compound, space group, case, method, work function φ [eV]
intermetallic YPt₂In, -, "slab model of the (010) surface, thickness t ≈ 9 Å (ordered-cell indices), Al substitution at the outermost In sites", HISS, 3.8
TaNiGe (tantalum nickel germanide), No. 62, "(010) surface, 7.5-Å-thick slab", HSE06, 4.7